Calculated properties

SOGGA predicts that a (112̄0)-oriented LaAgPb surface (P6₃mc) (film 7.3 angstroms in thickness) has an average DOS within approximately ±0.2 eV of the Fermi level of 0.596 states/eV per atom.

PBEsol predicts that the (110) surface of Rb2TcCl2I4 (C2/m) (6.1 Å film) has an average DOS within approximately ±0.2 eV of the Fermi level of 1.511 states/eV per atom.

HSE06 gives a (110) film of YAlSi (film thickness ~7 Å, plane indexed on the ordered lattice, Ga replacing the outermost Al atoms) an average DOS within approximately ±0.2 eV of the Fermi level of 0.334 states/eV per atom.

HSEsol predicts that a (100) film of YZnGa₃ (approx. thickness 8 Å, In instead of the outermost Ga) has an average DOS within approximately ±0.2 eV of the Fermi level of 0.296 states/eV per atom.